DFT results

When a neutral vacancy on the Ga sublattice (V_Ga) in CoGaMo (I4mm) (27-atom supercell) is calculated with hybrid DFT (HSE06) (remark: doubtful), the net spin moment of the cell is 15.87 μB.
When a neutral In-on-P antisite (next to 1 Al and 3 In) in InAl3P3As (R3m) (32-atom cell) is calculated with DFT (r2SCAN) (remark: doubtful), the net spin moment of the cell is 0.222 μB and the largest spin moment on one atom is 0.025 μB.
We ran DFT (LDA) on Pb at the Ti position (Pb_Ti) in Cl3I3Ti2 (Amm2) (1 of 8 replaced) (remark: doubtful: the moment doesn't fit the electron count, so bands are partly filled on this k-mesh) and found that its net spin moment of the cell is 1.503 μB and its largest spin moment on one atom is 0.436 μB.
When a neutral Fe interstitial in Na2FeSe2 (Ibam) (30-atom cell) is calculated with DFT (r2SCAN) (remark: not the ground state), the net spin moment of the cell is 26 μB and the largest spin moment on one atom is 3.372 μB.
When Ag at the Cu position (Ag_Cu) in CuMg5O6 (C2/m) (1 of 4 replaced) is calculated with MVS (remark: doubtful: a missing or small moment may come from starting with too little spin, or none), the net spin moment of the cell is 2 μB.
When Se substituting for Cu in chalcopyrite CuGaTe2 (I-42d) (1 in 16) is calculated with N12, the net spin moment of the cell is 1 μB and the largest spin moment on one atom is 0.247 μB.
When a neutral Zn vacancy (3-fold site) in LaZn3N3 (P63/mmc) (42-atom cell) is calculated with BLYP (remark: doubtful: the moment doesn't fit the electron count, so bands are partly filled on this k-mesh), the net spin moment of the cell is 1.785 μB and the largest spin moment on one atom is 0.486 μB.
When Br at the Se position (Br_Se) (site 1 of 4) in GaIn7S4Se4 (P1) (1 of 8 replaced) is calculated with r2SCAN+D3(BJ) (remark: doubtful: the moment doesn't fit the electron count, so bands are partly filled on this k-mesh), the net spin moment of the cell is 0.778 μB and the largest spin moment on one atom is 0.061 μB.
We ran r2SCAN+rVV10 on Ni at the Cu position (Ni_Cu) (2-fold site) in CuS2Sb (P-1) (1 of 8 replaced) and found that its net spin moment of the cell is 1 μB and its largest spin moment on one atom is 0.786 μB.
We ran N12 on P at the O position (P_O) (next to 3 Sn) in Mn2O8Sn3 (C2/m) (1 of 16 replaced) and found that its net spin moment of the cell is 19 μB and its largest spin moment on one atom is 4.414 μB.
We ran DFT-PBEsol on a neutral vacancy on the Si sublattice (V_Si) (site 2 of 2) in GeO8Si2Sn (P2) (24-atom supercell) and found that its net spin moment of the cell is 4 μB and its largest spin moment on one atom is 0.480 μB.
We ran r2SCAN+D4 on a neutral Zn vacancy (next to 3 Se and 1 Te) in Cd4Zn2Se5Te (Cm) (36-atom cell) (remark: doubtful: the moment doesn't fit the electron count, so bands are partly filled on this k-mesh) and found that its net spin moment of the cell is 1.135 μB and its largest spin moment on one atom is 0.337 μB.
We ran DFT (r2SCAN) on Se at the N position (Se_N) (site 1 of 2) in alpha-CN2Sr (1 of 16 replaced) and found that its net spin moment of the cell is 1 μB and its largest spin moment on one atom is 0.146 μB.
When neutral Se on the Nb site (Se_Nb) in Na3NbS2Se2 (Fmm2) (32-atom supercell) is calculated with HLE17, the net spin moment of the cell is 1 μB and the largest spin moment on one atom is 0.288 μB.
We ran WC on a neutral vacancy on the Ba sublattice (V_Ba) in As2BaMg2O8 (R-3) (52-atom supercell) and found that its net spin moment of the cell is 2 μB and its largest spin moment on one atom is 0.197 μB.
When vanadium at the Zr position in O2Zr (Pca2_1) (1 of 16 replaced) is calculated with r2SCAN+D3(BJ)-ATM, the net spin moment of the cell is 1 μB and the largest spin moment on one atom is 0.812 μB.